Computed values

r2SCAN + dilute-defect thermodynamics gives Al<sub>3</sub>Y [No. 194] (0.2 at.% excess Y) (remark: this method missed its lab check on diffusion in compounds; a lower path may exist) an effective activation energy at 300 °C of diffusion by the Y vacancy, formation plus migration (along c) of 7.70 eV, an effective activation energy at 300 °C of diffusion by the divacancy, formation plus migration (along c) of 6.50 eV and an effective activation energy at 300 °C of diffusion by the Y interstitial, formation plus migration (along c) of 4.83 eV.